DFT results

[DFT-HSE06] beryllium oxide (#216): calculated bandgap = 8.7 eV; vs measured: BeO (P63mc): band gap = 10.5 eV
[DFT-HSE06] Ag4SnBi (#216): calculated bandgap = 0.0 eV
[HSE12] Pt2NiAl (#123): calculated bandgap = 0.0 eV
[DFT-PBEsol] Al8P4As3Sb (#156), -0.75% uniaxial strain along [11-20]: calculated bandgap = 0.2 eV
[WC] SbVO4 (I41/amd): calculated bandgap = 1.6 eV
[DFT-r2SCAN] LuTlS2 (#166), on the lattice of LaTlS2: calculated bandgap = 1.8 eV
[DD-RSH-CAM] zincblende beryllium sulfide, -0.5% biaxial strain in the (111) plane: calculated bandgap = 4.6 eV; vs measured: unstrained BeS (F-43m): band gap = 5.5 eV
[PBEsol0] BaMgPO4F (#15): calculated bandgap = 7.8 eV
[DFT-PBEsol] CdZn2HgSeTe3 (#8), +2% biaxial strain in the (001) plane, other dimensions held: calculated bandgap = 0.2 eV
[DFT-HSE06] SrPdCu4 (#216): calculated bandgap = 0.0 eV
[DFT-PBEsol] aluminum monoxycarbide (#122), +1% uniaxial strain along [100]: calculated bandgap = 1.8 eV
[DFT-HSE06] Rb2AuCuTe2 (#12): calculated bandgap = 2.3 eV